## ordered PbS₀.₅Se₀.₅(112̄0) (R3̄m), film thickness 4.2 Å
DFT (PBE) results
ionization potential (IP): 4.61 eV